MS-B86bl gives ZrTiVSe6 (space group Cm) (remark: doubtful: it includes the strain energy of another functional's geometry) an energy of formation of -1.00 eV per atom.
PBEsol+D3 predicts that Hg2Tl4SeS (space group P2/m) (remark: doubtful: it includes the strain energy of another functional's geometry) has an energy of formation of -0.20 eV per atom.
DFT (LDA) predicts that Ag2NiPbO4 (space group P2/m) (remark: not the ground state; doubtful: it includes the strain energy of another functional's geometry) has an energy of formation of -0.78 eV per atom.
PET-OMat-S (machine-learned potential) predicts that Cd3Hg3S2Te4 (space group P3m1) has an energy of formation of -0.30 eV per atom.
DFT (PBEsol) predicts that FePt2Co6 (space group C2/m) has an energy of formation of 0.00 eV per atom.
DFT (LDA) gives Co2Si3Ge (space group Pn-3m) (remark: doubtful: it includes the strain energy of another functional's geometry) an energy of formation of -0.47 eV per atom.
DFT (PBEsol) gives HgGa4P4Te (space group R3m) an energy of formation of -0.27 eV per atom.
MACE-MPA-0 (machine-learned potential) predicts that CuIn2BiSe2 (space group I-4m2) has an energy of formation of -0.26 eV per atom.